Formula	Symmetry	System	Functional	Remark	Result
PdAl	P213	-	r²SCAN + spin-orbit coupling	not checked against measurements	specific Sharvin conductance, (001) plane 0.402 ×10¹⁵ S/m²; specific Sharvin conductance, (110) plane 0.394 ×10¹⁵ S/m²; specific Sharvin conductance, (111) plane 0.406 ×10¹⁵ S/m²; orientation-averaged ballistic conductance per unit area 0.402 ×10¹⁵ S/m²
CH₃ on CH₃C-precovered Ir(111) (5.8 CH₃C/nm²)	-	lateral cell area: 1.03 nm²	rev-vdW-DF2	this method missed its lab check on clean surfaces	adsorption energy E_ads (negative = bound) -2.11 eV; ΔE_ads relative to the clean surface (positive = weaker adsorption) 0.12 eV
a-Si₃N₄ with an areal density of 4.3 per nm² for NH₂ and 4.3 per nm² for NH	-	1,2-ethanedithiol adsorbed, slab cell with a surface area of 1.16 nm²	transition-state theory on HSE06-D3(BJ)//r²SCAN+rVV10	not checked against measurements; one patch of a glass that a learned potential made; the slab has a lower form	molecular desorption activation energy from the local Arrhenius slope at 250 °C 0.81 eV; log10 of the molecular desorption rate constant in s⁻¹ at 150 °C 6.8; log10 of the molecular desorption rate constant in s⁻¹ at 250 °C 8.7; log10 of the molecular desorption rate constant in s⁻¹ at 350 °C 9.9; log10 of the molecular desorption rate constant in s⁻¹ at 450 °C 10.8
gas-phase reaction HfCp(NEt2)3 → HfCp(NEt2)2 + NEt2	-	-	PBE0-D3(BJ)	not checked against measurements	bond dissociation enthalpy, ΔH_298 351.3 kJ mol⁻¹; ΔS(298 K, 1 bar) for the reaction 224 J/(mol K)
diamond cubic Si	Fd-3m	Bi on Si's site next to interstitial N, charge +1, Cs symmetry, local vibrational mode: the 2nd highest of 3	RPBE at r²SCAN's lattice	-	harmonic mode frequency ω (64-site supercell, Brillouin zone sampled at one point) 748 1/cm
an adatom of S on free-standing monolayer 1T-SnS2	-	-	r²SCAN+rVV10 + spin-orbit coupling	such values missed their lab check	(2+/0) transition level above the valence band 0.31 eV; (2+/0) transition level below the conduction band 1.64 eV; absolute (+2/0) transition level (vacuum level = 0) -6.80 eV
a-TiO₂ slab with 4.1 surface OH per nm²	-	reaction O-H* + HfCp(OMe)3 → O-Hf(OMe)3* + CpH (HfCp(OMe)3 = (cyclopentadienyl)trimethoxohafnium), at a gas pressure of 10 Pa, in a 1.46 nm² simulation cell	transition-state theory on rev-vdW-DF2//r²SCAN+rVV10	this method missed its lab check on sticking probabilities; a higher saddle may lie on the way; one patch of a glass that a learned potential made; with estimated vibrations	log10(net TOF / s⁻¹) at 150 °C, without competing reactions 3.5; log10(net TOF / s⁻¹) at 250 °C, without competing reactions 2.3; log10(net TOF / s⁻¹) at 350 °C, without competing reactions 0.8; log10(net TOF / s⁻¹) at 450 °C, without competing reactions -0.3
MoCl₅ adsorbed on the clean C54 TiSi₂(001) surface	-	molecular adsorption, coverage 0.64 nm⁻²	r²SCAN+rVV10	the thin slab distorts; the surface is metastable, as it has a lower form; at best metastable, as a reacted form is lower in r2SCAN+rVV10	deformation energy of the surface 0.54 eV; ΔE_def of the adsorbate 3.51 eV; interaction energy of the deformed adsorbate and surface -11.53 eV; E_ads,nl (nonlocal dispersion part of the adsorption energy) -0.69 eV; ΔZPE of adsorption 0.02 eV; ω_max of the adsorbate (harmonic) 418 1/cm
oxidation of the Si–Si bond in the silicon cluster model Si(SiH₃)F₂-SiH₃ by ClO⁻ in aqueous solution	-	stepwise oxidation mechanism, 3 additional explicit waters, etchant concentration 1 mol/L	PBE0-D3(BJ)/SMD//B3LYP-D4	this method missed its lab check; the change with temperature is unreliable; rough, as its top isn't a saddle	log10 of the Eyring rate constant per bond (s⁻¹) at 80 °C and 1 M etchant 5.4
Sn at the Cu/TaN coincidence phase boundary, (111) plane of Cu against the Ta-terminated (0001) plane of WC-type TaN	-	solute coverage 1 atom per 0.66 nm², 4:3 coincidence cell, 30° rotation, TaN strained -0.6% and -0.6%	DFT (PBEsol)	the same calculation in r2SCAN missed its lab check; an idealized interface, with no sites tried inside the TaN; the conductor would break within itself first	Rice-Wang ΔW_sep per solute, solute retained on the cleaved Cu surface (< 0 embrittling) -1.37 eV
CH₃N(CH₃)CH₂C(CH₃)O/Ni(111)	-	-	optB88-vdW//rev-vdW-DF2	the same calculation in rev-vdW-DF2 missed its lab check	adsorption energy E_ads (negative = bound) -1.68 eV; formation energy ΔE_f with respect to gaseous CH₄, H₂O, NH₃ and H₂ 3.66 eV
aqueous cleavage of the Si-O bond of Si(C2H5)(OH)2-OSiH3 (a cluster model of a low-k film or a silane's monolayer) by HF	-	1 M etchant, 3 more waters treated explicitly, associative channel	ωB97M-V/SMD//B3LYP-D4	this method missed its lab check	Δ‡G at 25 °C (greatest increase from the reactants or any preceding local minimum) 70.1 kJ mol⁻¹; log10 of the Eyring rate constant per bond (s⁻¹) at 25 °C and 1 M etchant 0.5; dilute-limit log k at 25 °C (k = second-order Eyring rate constant per bond in M⁻¹ s⁻¹) 0.5
(Lu, Nb) co-doped monoclinic ZrO₂ (P21/c) with 12.5% Lu and 12.5% Nb on the cation sites	-	fully relaxed Zr₂₄Lu₄Nb₄O₆₄ supercell, one special quasi-random structure	r²SCAN+rVV10	not checked against measurements	bulk modulus (Voigt–Reuss–Hill average) 154 GPa; shear modulus (Voigt–Reuss–Hill average) 89 GPa
the reaction Ru(cyclo[C(CH2)CHCHCHCH])* → Ru* + cyclo[C(CH2)CHCHCHCH]* on Ru(0001)	-	-	r²SCAN+rVV10//rev-vdW-DF2	this method puts whole depositions too far uphill	energy change of the surface reaction, each species adsorbed on its own -0.44 eV
monoclinic InGaZnO₄ (IGZO)	P2/m	V_{In}–Sn_{In} pair, Ga and Zn ordered in rows, charge -2, on the In site with 6 O at 2.15 to 2.21 Å and the In site with 6 O at 2.17 to 2.23 Å, atom: O with 1 Zn at 1.92 Å, 1 Sn at 1.99 Å and 1 In at 2.11 Å, 2.0 Å from the defect	r2SCAN meta-GGA	-	ground-state q_Bader(O) -1.26 e; change in O Bader charge relative to the perfect crystal 0.02 e
the gas-phase ion-pair formation e⁻ + MoCpH → MoH⁺ + Cp⁻ + e⁻	-	-	B2GP-PLYP-D3(BJ)//ωB97X-D3(BJ)	not checked against measurements; a ground state's spin is unsure	0 K thermochemical threshold energy 9.07 eV
MoO2Br2 adsorbed on Mo(111)	-	-	r²SCAN+rVV10//rev-vdW-DF2	the same calculation in rev-vdW-DF2 missed its lab check	adsorption energy E_ads (negative = bound) -7.15 eV; E_form using solid Mo and HBr, H₂O and H₂ gases as references -7.61 eV
an isolated pair of neutral S and Ti atoms	-	lowest electronic state found, head-on collision, by centre-of-mass energy	scalar-relativistic CCSD(T)	not checked against measurements	r_min at 1 eV 1.586 angstrom; r_min at 3 eV 1.528 angstrom; r_min at 10 eV 1.392 angstrom; r_min at 30 eV 1.191 angstrom; r_min at 100 eV 0.928 angstrom; r_min at 300 eV 0.700 angstrom
an O vacancy holding one H in amorphous Ga-Zn oxide (Ga:Zn = 1:1)	-	mean over sites, Fermi level at the conduction band minimum, against ½O2 and ½H2	DD-PBE0	a learned potential made the glass; not checked against measurements; some of its traps are shallow in r2SCAN, and may ionise in a larger cell	defect formation energy E^f[X^q] for q = -1 3.81 eV
gas-phase dissociative electron attachment e⁻ + BeMe → Be + CH3⁻	-	-	B2GP-PLYP-D3(BJ)//ωB97X-D3(BJ)	not checked against measurements	0 K thermochemical threshold energy 2.28 eV
gaseous SiMe3(StBu)	-	name: (tert-butanethiolato)trimethylsilane	ωB97M-V without VV10//ωB97X-D3(BJ)	not checked against measurements	mean electronic polarisability at zero frequency 20.3 Å3
amorphous SiO2 with 4.1 OH per nm²	-	reaction C6H15OSi* + H* → C6H16OSi at a full inhibitor layer of butyl(dimethylamino)dimethylsilane (bound by SiMe2(nBu)(NMe2) + H* → SiC6H15* + C2H7N; 2.1 per nm²), 1.45 nm² cell	rev-vdW-DF2//r²SCAN+rVV10	r2SCAN+rVV10 missed its lab check on layers' densities and losses; a higher saddle may lie on the way; an unconfirmed saddle; one patch of a glass that a learned potential made; the saddle covers only part of the step; the slab has a lower form	activation energy barrier 1.84 eV
clean amorphous Al₂O₃	-	Cl atom (in Cl3Ti; bonded to Ti, and to Al of the surface) of reacted TiCl4 (split into Cl3Ti (on Al and O) and Cl (on Al)), adsorption density 0.90 nm⁻²	r²SCAN ΔSCF on r²SCAN+rVV10 geometries	not checked against measurements; one small patch, and a learned potential made the glass; other products may be lower	chemical shift ΔE_b of the chlorine 2p3/2 binding energy relative to chlorine bonded to titanium in TiCl₄ vapour -0.17 eV; initial-state contribution to the Cl 2p3/2 core-level shift relative to Cl bonded to Ti in gas-phase TiCl₄ 0.39 eV; screening term in ΔE_B(Cl 2p3/2) relative to Ti-bound Cl in TiCl₄(g) -0.56 eV
C on Si's site with added H near the interface of HfO2/SiO2 on Si0.75Ge0.25(001) strained to Si	-	depth 3.1 Å in Si₀.₇₅Ge₀.₂₅ from interface 1, upper Si₀.₇₅Ge₀.₂₅(001)/SiO₂ interface	TASK	one site in one model; the same calculation in HSE06 missed its lab check	energy of the 0/-1 transition level relative to the valence-band edge of Si₀.₇₅Ge₀.₂₅ 0.57 eV
bare W(110) surface	-	reaction HfCp2Me2 → Hf(C5H5)2Me* + Me* (HfCp2Me2 = bis(cyclopentadienyl)dimethylhafnium) at a full inhibitor layer of butylphosphonic acid (bound by BuPO3H2 → PC4H10O3* + ½ H2; 5.4 per nm²), less one molecule per cell,, slab cell with a surface area of 1.48 nm²	r²SCAN+rVV10	not checked against measurements; from a constrained structure, not a true saddle; the inhibitors move aside, over an unknown barrier; the reference layer relaxed to a lower form	TS energy relative to separated reactants 5.51 eV; inhibitor-induced shift in transition-state energy (inhibited minus uninhibited surface, each at its best site) 7.91 eV
atomic F adsorbed on Si-terminated tetragonal MoSi2(112) precovered with 16.9 Si per nm²	-	1.24 nm² cell	optB88-vdW//rev-vdW-DF2	the same calculation in rev-vdW-DF2 missed its lab check on clean surfaces; the surface itself rearranges; the layer rearranges into a lower form than its reference; the layer has a lower arrangement that the search missed	adsorption energy E_ads (negative = bound) -5.69 eV; ΔE_ads relative to the clean surface (positive = weaker adsorption) -0.09 eV
bare TiN(100)	-	reaction MoCl5 → MoCl4* + Cl* at a full inhibitor layer of butylphosphonic acid (bound by BuPO3H2 → PC4H10O3* + ½ H2; 5.6 per nm²), 1.78 nm² cell, gas at 10 Pa	transition-state theory on optB88-vdW//r²SCAN+rVV10	not checked against measurements; a surface atom is drawn up, over an unknown barrier; from a constrained structure, not a true saddle; with estimated vibrations	decadic logarithm of the reaction probability per incident molecule at 400 °C -43.5
splitting of the silicon model compound Si(SiH₃)₃-SiH₃ at the Si-Si bond by the OH⁻ anion in water	-	adduct-free direct pathway, 1 M etchant, 3 added explicit waters	ωB97M-V/C-PCM//B3LYP-D4	this method missed its lab check	ΔG of the reactant complex vs. separated reactants (25 °C) 43.2 kJ mol⁻¹; relative Gibbs free energy of transition state 1 at 25 °C (Si–O bond making, Si–Si bond breaking and H transfer, separated reactants = 0) 64.6 kJ mol⁻¹; Gibbs energy with respect to the infinitely separated reactants of the intermediate with the bond cleaved and a new group attached to the centre at 25 °C 32.5 kJ mol⁻¹; Gibbs free energy of the second transition state (H transfer) relative to the separated reactants at 25 °C 51.6 kJ mol⁻¹; ΔG_PC relative to isolated reactants (T = 25 °C) -49.1 kJ mol⁻¹
monoclinic zirconia	-	H_{O} defect, Wyckoff position 4e, coordinated by 3 Zr and 1 O at an average distance of 2.21 Å	r2SCAN meta-GGA	-	Q_Bader(H), q = +1 -0.63 e; Q_Bader(H), q = -1 -0.69 e
the gas-phase dissociative electron attachment e⁻ + SnCl2(NMe2) → SnCl2 + NMe2⁻	-	-	ωB97M-V//ωB97X-D3(BJ)	not checked against measurements	0 K thermochemical threshold energy 0.56 eV
gaseous CoHF	-	name: fluorohydridocobalt	ωB97M-V//ωB97X-D3(BJ)	not checked against measurements	VIE 11.22 eV; EA_v 1.60 eV; adiabatic electron affinity 1.65 eV; vertical detachment energy (VDE) of the anion 1.71 eV
gas-phase reaction WF6(PH3) → WF6 + PH3	-	-	PBE0-D3(BJ)	this method missed its lab check; a ligand is only loosely held	bond dissociation enthalpy, ΔH_298 1.4 kJ mol⁻¹; ΔS(298 K, 1 bar) for the reaction 79 J/(mol K)